Calculated properties

compound; space group; system; method; calculated band gap [eV]
BeZnTe2; Pna21; (010) surface, 8.2 Å film; HSE06; 3.09